Simulation summary

rVV10 run on MnS6F2 (C2/m) (remark: not the ground state) finished: formation energy = -0.7 eV/atom
DFT-PBEsol run on TaNb2MoW2 (C2/m, no. 12) finished: volume = 16 Å³/atom
r²SCAN+rVV10 run on W2Mo3S5Se5 (Cm, no. 8), atomically thin sheet, thickness of 2 layers (remark: doubtful) finished: electron affinity = 4.3 eV
HSE06+D3(BJ) run on YPSe4 (P-1, no. 2), atomically thin sheet, thickness of 2 layers finished: electron affinity = 4.3 eV
DFT-HSE06 run on wurtz-stannite MgCu2SiS4, Br on the S site (Br_S) (site 2 of 3), site fraction 1/16 finished: lattice constant a = 7.560 Å, lattice constant b = 6.476 Å, lattice constant c = 6.352 Å, mean distance from the doped site to its 4 nearest neighbours = 2.615 Å, change in volume per atom = 2.449 %
GAM run on YCuO3 (Pnma, no. 62), Hf on the Y site (Hf_Y), site fraction 1/8 (remark: doubtful) finished: net spin moment of the cell = 0.252 μB, largest spin moment on one atom = 0.017 μB
DFT-r2SCAN run on discandium carbide (Sc2C) (P-3m1, no. 164), Co on the Sc site (Co_Sc), site fraction 1/18 finished: lattice constant a = 3.298 Å, lattice constant c = 5.665 Å, mean distance from the doped site to its 3 nearest neighbours = 2.018 Å, change in volume per atom = -1.437 %
DFT-r2SCAN run on Ag2SnS2Se (Cmc21, no. 36), (100) slab, 6.1 Å thick finished: electron affinity = 4.2 eV
DFT-r2SCAN run on rock salt tin(II) telluride (Fm-3m, no. 225), Hf on the Sn site (Hf_Sn), site fraction 1/16 finished: lattice constant a = 6.351 Å, mean distance from the doped site to its 6 nearest neighbours = 2.953 Å, change in volume per atom = -0.897 %
DFT-PBEsol run on HfTaS3Se, Fe on the Ta site (Fe_Ta) in a sheet, site fraction 1/6 finished: substitution energy = 1.9 eV
GW (G0W0 from r²SCAN) run on PtS2Cl2 (C2/m) finished: calculated smallest direct gap = 1.722 eV
DFT-r2SCAN run on CaCu9Cd2, (100) film, about 8 Å thick, with Zn for the outermost Cd (remark: doubtful) finished: density of states within about 0.2 eV of the Fermi level = 0.317 states/eV per atom